When Fe2CoB2 [P4/mbm] is calculated with DFT-PBEsol, the elastic tensor component C13 is 227.9 GPa, the elastic tensor component C33 is 331.3 GPa, the elastic tensor component C44 is 210.8 GPa, the maximum local spin moment is 1.621 μ_B, the νH is 0.295 and the longitudinal sound speed in the polycrystalline material is 7.550 km/s.
When the Ru-Rh-Co compound Ru₄Rh₃Co₅ [P3m1] is calculated with PET-OMat-S (machine-learned potential), the elastic tensor component C44 is 99.39 GPa and the νH is 0.269.
When a neutral Ga vacancy in GaSi3C3N [Pm] (32-atom cell) is calculated with r2SCAN+rVV10, the total magnetic moment per cell is 2.959 μ_B and the maximum local spin moment is 0.412 μ_B.
When HfTaCN [R3̄m] is calculated with r2SCAN+SOC, the density of electronic states g(E) within roughly 0.2 eV on either side of the Fermi level is 0.274 states/eV per atom.
We ran DFT-HSE06 on ScHfSn [P4/nmm] and found that its density of electronic states g(E) within roughly 0.2 eV on either side of the Fermi level is 0.416 states/eV per atom.
When Bi_As in ordered ScAs₀.₂₅Sb₀.₇₅ [Cmmm] (1 in 4) is calculated with DFT-HSE06 (remark: doubtful: it includes the strain energy of another functional's geometry), the substitution energy is 1.33 eV.
When the (0001) surface of Co-Ni compound CoNi [R3̄m] (8.0 Å film) is calculated with r2SCAN+rVV10, the work function Φ is 4.87 eV.
When a neutral Y-on-Nb antisite in Y2Nb2C3 [P-1] (35-atom cell) is calculated with DFT-r2SCAN, the average nearest-neighbor outward relaxation at the defect site is 0.154 Å and the maximum atomic displacement in the host lattice is 0.202 Å.